Computed values

RPBE//rev-vdW-DF2 gives CCHCHC* on Al-terminated Ni2Al3(10-11) (remark: the same calculation in rev-vdW-DF2 missed its lab check) a formation energy w.r.t. CH4(g) + H2(g) of 5.69 eV.
optB88-vdW//rev-vdW-DF2 gives adsorbed CH3CH2CH on Ir(100) (remark: the same calculation in rev-vdW-DF2 missed its lab check) a formation energy w.r.t. CH4(g) + H2(g) of 1.30 eV.
DFT-r2SCAN gives a near-interface V_C for SiO2 on polar-face 4H-SiC (model 3) (3.8 Å into the 4H-SiC from interface 1, the Si face, (0001), of 4H-SiC against SiO2, at a site bonded to 4 Si, Fermi level at the VBM of 4H-SiC, against graphite) (remark: one site in one model; not checked against measurements) an E_form(q = +2) of 2.54 eV, an E_form(q = +1) of 3.40 eV, an E_form(q = 0) of 4.54 eV, an E_form(q = -1) of 6.74 eV and an E_form(q = -2) of 9.08 eV.
r2SCAN+rVV10//rev-vdW-DF2 predicts that adsorbed CHCHCHCHCHCO on Rh(100) (remark: the same calculation in rev-vdW-DF2 missed its lab check) has an E_form (ref. CH4(g), H2O(g), H2(g)) of 5.13 eV.
HISS predicts that an interstitial H atom near the interface of a SiO2 layer on Si(111) (0.8 Å within the Si at interface 1, 2 Si bonding partners in the +1 state and 1 Si in the -1 state, E_F = VBM(Si), H2 molecule as reference) (remark: one site in one model; not checked against measurements) has an E_form(q = +1) of 0.39 eV and an E_form(q = 0) of 1.67 eV.
DFT-HSE06 gives F at an interstitial site in amorphous In-Ga-Zn oxide (In:Ga:Zn = 1:1:4 at. ratio) (at a site where it rests at charge -1 as a fluoride ion, with F bonded to Zn at 2.10 Å, Zn at 2.19 Å, Zn at 2.24 Å, In at 2.49 Å, Fermi level at the conduction band minimum, against ½F2) (remark: a learned potential made the glass; not checked against measurements; one site in one model; may include the glass's own relaxation; includes a lasting rearrangement of the glass) an E_form, charge state -1 of -3.46 eV.
DFT-HSE06 predicts that an O vacancy near the interface of amorphous HfO2 on amorphous Al2O3 (1.9 Å into the amorphous Al2O3 from interface 1, at a site bonded to 3 Al, Fermi level at the VBM of amorphous HfO2, against O2 molecules) (remark: one site in one model; not converged with the cell's size; a lower structure may be missing; not checked against measurements) has an E_form(q = +2) of -1.81 eV.
DFT-r2SCAN gives a single O vacancy in the near-interface region of an amorphous SiO2/(-201)-oriented β-Ga2O3 structure (2.9 Å into the β-Ga2O3 from interface 1, at a site bonded to 4 Ga, Fermi level at the VBM of β-Ga2O3, against O2 molecules) (remark: one site in one model; not checked against measurements) an E_form(q = +1) of 3.16 eV, an E_form(q = 0) of 4.83 eV and an E_form(q = -1) of 8.18 eV.
RPBE//rev-vdW-DF2 gives RuH(PF3)4 adsorbed on the Al/Ru termination of RuAl(110) (remark: the same calculation in rev-vdW-DF2 missed its lab check) a ΔE_form (ref. Ru(s), HF(g), PH3(g), H2(g)) of -6.07 eV.
HISS predicts that interstitial B near the interface of HfO2/SiO2 on Si(001) (model 2) (0.0 Å into the amorphous SiO2 from interface 3, the second interface of SiO2 with HfO2, bonded to 2 O at charge +3, bonded to 2 Hf + 1 O at charge -1, Fermi level at the VBM of Si, against α-rhombohedral B) (remark: one site in one model; not checked against measurements) has an E_form(q = 0) of 3.41 eV and an E_form(q = -1) of 5.26 eV.
DFT-r2SCAN predicts that an O vacancy near the interface of amorphous ZrO2 on amorphous Al2O3 (0.1 Å into the amorphous Al2O3 from interface 1, at a site bonded to 2 Al + 1 Zr, Fermi level at the VBM of amorphous ZrO2, against O2 molecules) (remark: one site in one model; not checked against measurements) has an E_form(q = +1) of 3.99 eV and an E_form(q = 0) of 6.69 eV.
optB88-vdW//rev-vdW-DF2 gives adsorbed CCHCHCCCHCHC on Pt(111) (remark: the same calculation in rev-vdW-DF2 missed its lab check) a formation energy w.r.t. CH4(g) + H2(g) of 8.96 eV.